Q: What does GGA-PBEsol give for LiCe<sub>2</sub>RuO<sub>6</sub> [C2/m, #12]?
A: The mean bond length between the Ce site and its 5 nearest neighbours is 2.288 Å.